Simulation summary

diffusion Monte Carlo on cohesion (with LDA's fixed nodes, against r2SCAN) run on LiB₂C₅N in Amm2, orthorhombic finished: correction by diffusion Monte Carlo to the cohesive energy = -0.06 eV per atom
DFT (r2SCAN) run on Mn2Ga3 in P4/mmm, (102) surface finished: work function = 4.44 eV
r2SCAN+U run on Cu₅FeSc₆O₁₃ in P-6m2, hexagonal finished: gain of the lowest order found, collinear or not, over the try's own = 19.7 meV per magnetic atom, gain of a non-collinear order with the crystal held = 22.9 meV per magnetic atom, angle between the nearest spins that lie on no one line = 120 °, gain of a non-collinear order over the lowest collinear one = 19.7 meV per magnetic atom, gain of a non-coplanar order over the lowest flat or collinear one = 0.0 meV per magnetic atom, lead of the lowest order, collinear or not, over parallel spins = 279 meV per magnetic atom
DFT (r2SCAN) run on La2GdO4 in P63/mmc finished: volume = 17.8 Å³ per atom
DFT (r2SCAN) run on LaAu₃C₃ in R-3m, rhombohedral finished: volume = 17.3 Å³ per atom
DFT (r2SCAN) run on CoInSn₂ in I4/mmm, tetragonal finished: energy of formation = 0.07 eV per atom
DFT (r2SCAN) run on SrCu₆O₈ in Fm-3m, cubic finished: energy of formation = -0.94 eV per atom
r2SCAN+U run on Ni₂InAlO₅ in Cm, monoclinic finished: theoretical least direct gap = 1.68 eV